Computed values

formula & space group & case & functional & remark & DFT-r2SCAN reaction barrier for H$_{2}$O dissociation starting from the free molecule and clean surface [eV] & activation barrier E$_{a}$ for H$_{2}$O(ads) dissociation calculated with the r2SCAN functional [eV] & transition-state (TS) energy for H$_{2}$O splitting at the r2SCAN level [eV] & r2SCAN dissociative adsorption energy of H$_{2}$O (adjacent fragments) [eV] \\
\hline
hexagonal Mn3Ge & P63/mmc & (0001) surface & r2SCAN & on (0001), next to Mn & 0.17 & 0.53 & 0.17 & -1.63 \\